* Sc3FeSi3 (No. 62): r2SCAN electronic DOS at the Fermi energy 0.40 per eV per atom